With HSE06 hybrid DFT, we obtain for Ag$_{2}$CaSrP$_{2}$ (Pnnm) a magnetic moment per atom of 0.00 μB/atom.
Calculations on GaInMgTe$_{4}$ (R3m) with r2SCAN meta-GGA yield a magnetic moment per atom of 0.00 μB/atom.
With GGA-PBE, we obtain for BeLiCsCl$_{4}$ (Ama2) a magnetic moment per atom of 0.00 μB/atom.
With r2SCAN+D4, we obtain for La$_{4}$CNTeCl$_{3}$ (R3m) a magnetic moment per atom of 0.00 μB/atom.
Calculations on α-titanium nitride bromide with HSE06+D3 yield a magnetic moment per atom of 0.00 μB/atom.
Calculations on Ni3Mn2F10 (C2/m) with GGA-PBE yield a magnetic moment per atom of 0.53 μB/atom.
Calculations on ZrHfLiN$_{3}$ (R$\bar{3}$m) with r2SCAN meta-GGA yield a magnetic moment per atom of 0.00 μB/atom.
Calculations on Ag$_{3}$K$_{3}$As$_{2}$ (I$\bar{4}$3m) with r2SCAN meta-GGA yield a magnetic moment per atom of 0.00 μB/atom.